DFT results

Crystal	Space group	System	Theory	Remark	Result
Gd- and Nb-codoped o-HfO2 (Pca2₁), Gd at 3.12% and Nb at 3.12% of the cation sublattice	-	stress-free, one quasi-random Hf30GdNbO64 cell, uniform polarization reversal through the tetragonal structure	r2SCAN meta-GGA	not checked against measurements	ferroelectric switching barrier 72.5 meV per formula unit; reaction energy of polarization switching, E_final − E_initial, without dopant rearrangement -2.1 meV per formula unit; Ps = ΔP/2 along the c axis 51.7 μC/cm²
a-Si3N4 with an areal density of 4.3 per nm² for NH2 and 4.3 per nm² for NH	-	reaction N-H* + Ru(EtCp)2 → N-Ru(EtCp)* + EtCpH (Ru(EtCp)2 = bis(ethylcyclopentadienyl)ruthenium) at a full inhibitor layer of butylamine (bound by BuNH2 → C4H11N*; 1.7 per nm²), less one molecule per cell,, 1.16 nm² cell, gas at 10 Pa	transition-state theory on HSE06-D3(BJ)//r2SCAN+rVV10	not checked against measurements; an unconfirmed saddle; its edge-sharing tetrahedra may be unusually reactive; one patch of a glass that a learned potential made; the slab has a lower form; with estimated vibrations	Ea(from adsorbed state, 250 °C) in the Arrhenius rate law 2.73 eV; log10[k(250 °C)/s⁻¹] for the adsorbed precursor state reacting -13.4; log10 of the back-reaction rate constant in s⁻¹ at 250 °C 10.8; log10 of the reaction probability at 250 °C -21.9
rutile TiO2	-	(110) film strained 50% of the way to the lattice of WO2, space group Imma, the ideal rutile cell's axes a ≤ b	DFT-LDA	the same calculation in r2SCAN+rVV10 missed its lab check; r2SCAN+rVV10 missed a lab check of how strain shifts anatase's soft mode; undoped rutile TiO2 comes out much too soft	soft-mode wavenumber along a 126 cm-1; soft-mode frequency along the b axis 126 cm-1; frequency of the c-polarised soft phonon 118 cm-1; proportion of the ionic dielectric response along a arising from the soft phonon 0.15; b-axis soft-mode contribution normalized to the b-axis ionic dielectric constant 0.15; soft-mode fraction of the ionic dielectric constant along c 0.28
reaction Al(C2H5)2* + CuCl* → Al(C2H5)2Cl* + Cu* on θ-CuAl2(001)	-	-	non-spin-polarized r2SCAN+rVV10//rev-vdW-DF2	the same calculation in rev-vdW-DF2 missed its lab check; these minima needn't be the lowest	forward Eb with the local minimum just ahead of the TS on the path as initial state 0.655 eV; reverse barrier from the local minimum just after the transition state 0.534 eV
gaseous Mo(NtBu)2Me	-	name: bis(tert-butylimido)(methyl)molybdenum	ωB97X-D3(BJ)	-	Hirshfeld charge on Mo 0.63 e; Hirshfeld charge on each tert-butylimido ligand -0.22 e; methyl ligand charge (Hirshfeld) -0.19 e; Hirshfeld spin population ρ_spin(Mo) 0.96; Hirshfeld spin population on each tert-butylimido ligand 0.01; Hirshfeld spin on the Me ligand 0.02
gas-phase dissociation Ge(CH2Ph)Cl3⁻ → Ge(CH2Ph)Cl2 + Cl⁻	-	-	ωB97M-V//ωB97X-D3(BJ)	not checked against measurements	energy change on dissociation at 0 K 1.80 eV
Si(100)-(2×1), with one H on each dimer atom	-	etch step (*Si)2SiF2 + HF(g) + H2O(g) → (*Si)SiF3 + *SiH + H2O(g) (HF breaking the Si-Si back bond, with H2O as the proton's relay; once the site has reacted with 1 HF), 1.18 nm² cell	ωB97M-V//r2SCAN+rVV10	r2SCAN+rVV10 missed its lab check on barriers	intrinsic activation energy (relative to the adsorbed reactant) 1.48 eV; ETS − E_separated reactants 0.68 eV; reverse barrier height referenced to the adsorbed products 2.14 eV
amorphous Ga2O3	-	O atom (bonded to 3 Ga; 3.80 Å from the defect) at interstitial H (charge -1; as a hydroxyl; nearest metals Ga at 2.4 Å, Ga at 2.5 Å, Ga at 2.5 Å, Ga at 2.6 Å and Ga at 2.9 Å)	r2SCAN meta-GGA	not checked against measurements; a learned potential made the glass; metals trap two of the electrons, and in HSE06 such forms are almost never as stable as charge +1; without the cell's charged background, about 0.2 eV higher per unit of positive charge; with the core hole its sign may differ	initial-state ΔBE(O 1s) vs. the O mean in the defect-free film 0.24 eV; initial-state O 1s core-level binding energy shift relative to the same atom in the defect-free structure 0.06 eV
wurtzite GaN with Ge on 6.25% of the cation sites and compensating vacancies on 2.08% of the cation sites	-	stress-free, one quasi-random Ga44Ge3N48 cell, uniform polarization reversal through the layered hexagonal structure	HSE06 on r2SCAN+rVV10 geometries	not checked against measurements	ferroelectric switching barrier 452.3 meV per formula unit
F on O's site in amorphous In-Zn oxide (In:Zn = 5:1)	-	at an O site originally bonded to In at 2.10 Å, In at 2.11 Å, In at 2.15 Å, Fermi level at the conduction band minimum, against ½F2 and ½O2	HISS	a learned potential made the glass; not checked against measurements; one site in one model; may include the glass's own relaxation; the ion has left its site, so it's more like an interstitial near a neutral vacancy; in a larger cell the conduction band may take its electrons	formation energy in charge state -1 0.85 eV
zinc-blende InP	F-43m	Be on In's site next to interstitial H, charge 0, C3v symmetry, local vibrational mode: the highest of 7 found about its light atoms, mainly a stretch of P-H	r2SCAN meta-GGA	further local modes may be missing	harmonic frequency 2328 cm-1; harmonic wavenumber for a supercell of 64 lattice sites with single-k-point sampling 2345 cm-1; harmonic frequency with the defect's H replaced by D 1672 cm-1
clean W(110)	-	(diisopropylamino)silane adsorbed on a full inhibitor layer of aniline (bound by aniline → C6H6N* + ½ H2; 2.0 per nm²), 1.48 nm² cell	r2SCAN+rVV10	-	shortest Si–W distance between the molecule and the surface (Si in the molecule, W in the surface) 2.49 Å; height of the precursor's Si relative to the undisturbed layer's topmost non-H atom -0.5 Å; sum of the Bader net atomic charges over the adsorbed molecule -0.85 e
gas-phase reaction Si(NMe2)4 + NH3 → Si(NH2)(NMe2)3 + HNMe2	-	-	transition-state theory on ωB97M(2)//PBE0-D3(BJ)	not checked against measurements; the barrier from the reactants' complex may be much higher	log10(k′/s⁻¹), with k′ the pseudo-first-order rate constant at 100 Pa co-reactant and 200 °C -15.4; log10(k′/s⁻¹), with k′ the pseudo-first-order rate constant at 100 Pa co-reactant and 300 °C -12.4; log10(k′/s⁻¹), with k′ the pseudo-first-order rate constant at 100 Pa co-reactant and 400 °C -10.2
cyclo[CH(SiH2)CHCHCHCH] adsorbed on Si-terminated TiSi(210) (axes b < c < a)	-	-	RPBE//rev-vdW-DF2	the same calculation in rev-vdW-DF2 missed its lab check	ΔE_form with SiH4, CH4 and H2 gases as the energy reference 6.43 eV
gaseous SnCl4(OMe2)	-	name: tetrachloro(dimethyl ether)tin	ωB97M-V//ωB97X-D3(BJ)	not checked against measurements	ionization energy without geometry relaxation 11.09 eV; adiabatic ionization energy (cation is a weakly bound complex of fragments) 9.81 eV; vertical EA 0.99 eV; adiabatic electron affinity (anion is a weakly bound complex of fragments) 2.28 eV; E(neutral) − E(anion) at the optimised anion geometry (weakly bound fragments) 3.50 eV
gallium arsenide	F-43m, #216	ISF lying in the (111) plane, under 2% tensile biaxial strain in the plane, repeated every 45 Å	TASK on r2SCAN geometries	not checked against measurements	theoretical reference band gap, defect-free bulk 1.249 eV
gas-phase reaction Zr(N(CH3)2)4 → ZrH(N(CH3)2)3 + CH3NCH2	-	-	RPBE//PBE0-D3(BJ)	the same calculation in ωB97M-V missed its lab check on main-group barriers	ΔH‡_298 (single step) 177.8 kJ mol⁻¹
gas-phase reaction MoCp(CO)2(NO) → MoCp(CO)(NO) + CO	-	-	ωB97M-V//PBE0-D3(BJ)	this method missed its lab check; a ground state's spin is unsure	enthalpy of reaction at 298 K 200.1 kJ mol⁻¹
H interstitial in amorphous Ga-Zn-O (Ga:Zn = 1:1)	-	Fermi level at the conduction band minimum, against ½H2	HISS	a learned potential made the glass; the activation energy is too high, to judge by measurements	sample-to-sample σ of the lowest-site formation energy plus long-range migration barrier, q = +1 0.07 eV
first transition state in the aqueous cleavage of the Si-C bond of Si(OH)F2-CH3 (a cluster model of a low-k organosilicate) by HF2⁻	-	3 further explicit waters, etchant at 1 mol/L, associative path; at this point: Si-F forms	B3LYP-D4/C-PCM	-	interatomic distance r(Si-C) for the bond to the departing group 1.850 Å; unsigned wavenumber of the imaginary mode 129 cm-1; forming Si–F bond distance 2.174 Å; ∠(forming bond, bond to LG) 83 °
1T-HfS2 monolayer, free-standing, with one top-side S point vacancy and one Zn atom	-	-	HSE06+rVV10 on r2SCAN+rVV10 geometries	not checked against measurements	permeation barrier through the sheet from the upper side, relative to the adsorption site where the atom lands 2.09 eV; ΔE‡ for upward passage through the sheet, relative to the landing site on the lower face 1.11 eV
2H-aluminum nitride	-	hydrogen-vacancy pair (H_i–V_Al), charge 0, Cs symmetry	RPBE at r2SCAN's lattice	the ground state's spin is unsure	H–N bond length at the defect 1.030 Å; H···N distance from the defect H atom to the nearest acceptor it points toward 2.487 Å
the first transition state in the aqueous oxidation of the Si-Si bond of Si(OH)3-SiH3 (a cluster model of silicon) by HO2⁻	-	no further explicit waters, etchant at 1 mol/L, multistep oxidation; at this point: Si-O forms and H transfer	ωB97M-V/SMD//B3LYP-D4	-	Wiberg bond index of the Si–Si bond to the leaving group 0.88; partial charge on the central Si from IAO population analysis 1.55 e; IAO partial charge of the leaving silicon atom 0.28 e; Si-O Wiberg bond order (forming bond) 0.10
1.3×10²¹ cm⁻³ Te-doped SiC (polytype 4H, P63mc, C-site dopant fraction 2.78%)	-	periodic array of neutral dopants, site beside 4 Si (hexagonal), at the undoped r2SCAN lattice, site symmetry m, no spin-orbit coupling	LAK on r2SCAN geometries	not checked against measurements; another form is close in energy, and other methods may prefer it; the valence band edge is ill-defined	theoretical mean energy of the lowest impurity band in the gap (above the valence band edge) 0.17 eV; theoretical bottom of the lowest impurity band in the gap (above the valence band edge) -0.21 eV; theoretical top of the lowest impurity band in the gap (above the valence band edge) 0.56 eV; filling of the lowest impurity band in the gap 100 %; share on Te of the lowest impurity band in the gap 27 %; share on Te's neighbors of the lowest impurity band in the gap 8 %